Calculated properties

| Crystal | Space group | System | Functional | Remark | Result |
|---|---|---|---|---|---|
| Y8As4P3S | R-3m, no. 166 | - | PBEsol | - | density of states within about 0.4 eV of the Fermi energy 0.175 states/eV per atom |
| LaRh2GaGe | I4mm, no. 107 | - | HISS | - | density of states within about 0.4 eV of the Fermi energy 0.352 states/eV per atom |
| Ba4Mg3Ag | P4/mmm, no. 123 | substitutional In impurity at the Mg site (14-fold site), 1 in 12 | HSE06 | - | density of states within about 0.4 eV of the Fermi energy 0.799 states/eV per atom |
| Ti4Rh3 | R-3, no. 148 | neutral Ti-on-Rh antisite, 28-atom cell | r²SCAN | - | density of states within about 0.4 eV of the Fermi energy 0.971 states/eV per atom |
| ZrCrMo5P4 | Amm2, no. 38 | - | PBEsol | - | density of states within about 0.4 eV of the Fermi energy 0.691 states/eV per atom; spin polarisation in the vicinity of the Fermi level 18.16 %; largest on-site spin moment 1.577 μB; energy relative to the composition-weighted average of ZrCr6P4 and ZrMo6P4 in their P-6m2 forms 15.94 meV atom⁻¹ |
| Ti2Sn | P63/mmc, no. 194 | substitutional Lu impurity at the Ti site (11-fold site), 4.17% Lu | HSE06 | doubtful: the average over energy may be far from the value at the Fermi level itself, and can even change the other way | density of states within about 0.4 eV of the Fermi energy 0.469 states/eV per atom |
| B3N2As | P3m1, no. 156 | substitutional Ge impurity at the As site (site 2 of 2), 1 in 8 | LDA | - | density of states within about 0.4 eV of the Fermi energy 0.081 states/eV per atom |
| Hf5IrNi2 | Fmmm, no. 69 | neutral Ir vacancy, 32-atom cell | vdW-DF2 | - | density of states within about 0.4 eV of the Fermi energy 1.058 states/eV per atom |
| B20 NiSi | P213 | Be substituting for Ni, 1 in 16 | r²SCAN | - | density of states within about 0.4 eV of the Fermi energy 0.364 states/eV per atom |
| PdPt3S8 | C2/m, no. 12 | - | HSE06 | - | density of states within about 0.4 eV of the Fermi energy 0.313 states/eV per atom |
| La10Ge3As3 | P-62m, no. 189 | substitutional Ga impurity at the Ge site, 1 in 6 | HSE06 | - | density of states within about 0.4 eV of the Fermi energy 0.727 states/eV per atom |
| Sr3CuSn3 | P-1, no. 2 | substitutional Ca impurity at the Sr site (14-fold site), 1 in 12 | HSE06 | - | density of states within about 0.4 eV of the Fermi energy 0.258 states/eV per atom |
| Y2Pt3PdGa2 | P3m1, no. 156 | - | HISS | - | density of states within about 0.4 eV of the Fermi energy 0.418 states/eV per atom |
| ZrTiAs2 | R3m | neutral Zr-on-As antisite (6-fold site), 28-atom cell | r²SCAN | - | density of states within about 0.4 eV of the Fermi energy 0.539 states/eV per atom |
| MgIn2Bi | P4/mmm | neutral Bi vacancy, 32-atom cell | HSE06 | - | density of states within about 0.4 eV of the Fermi energy 0.426 states/eV per atom |
| B1 indium nitride | - | substitutional F impurity at the N site, 6.25% F | PBEsol | - | density of states within about 0.4 eV of the Fermi energy 0.091 states/eV per atom |
| IrGe2 | Fm-3m | - | LDA | - | density of states within about 0.4 eV of the Fermi energy 0.449 states/eV per atom |
| MgLa2Al | P4/mmm, no. 123 | - | r2SCAN+SOC | - | density of states within about 0.4 eV of the Fermi energy 0.760 states/eV per atom |
| beta1-Cu3Al | Fm-3m | - | LDA (VWN) | - | density of states within about 0.4 eV of the Fermi energy 0.267 states/eV per atom |
| WPt | Amm2, no. 38 | substitutional Co impurity at the Pt site (next to 4 Pt and 8 W), 1 in 18 | PBEsol | - | density of states within about 0.4 eV of the Fermi energy 0.627 states/eV per atom |
| NbWS2Te2 | - | substitutional Cl impurity at the S site (next to 2 Nb and 1 W) in a sheet, 1 in 12 | r²SCAN | doubtful: the cells may differ in a second way, such as a distortion that only some of them made, so their differences needn't come from the stated change | density of states within about 0.4 eV of the Fermi energy 0.461 states/eV per atom |
| 6R-calcium disilicide | - | - | r²SCAN | - | density of states within about 0.4 eV of the Fermi energy 0.147 states/eV per atom |
| Ta5Cr | Cmmm, no. 65 | neutral Ta vacancy (site 1 of 3), 24-atom cell | r²SCAN | - | density of states within about 0.4 eV of the Fermi energy 1.167 states/eV per atom |
| Co2AgCu3 | P3m1 | Ni substituting for Cu (next to 3 Ag and 9 Cu), 8.33% Ni | HISS | doubtful: the cells may be in different spin or electronic states, so their differences needn't come from the stated change | density of states within about 0.4 eV of the Fermi energy 0.235 states/eV per atom; spin polarisation in the vicinity of the Fermi level -12.41 %; cell spin magnetic moment 15.81 μB; largest on-site spin moment 2.283 μB |